Computed values

1. Ta3Mn3Co3Al2Ga (space group Imm2): HSE06 computed band gap 1.36 eV
2. Ru2Si, (010) film, about 8 Å thick, with Pd for the outermost Ru: PBEsol computed band gap 0.00 eV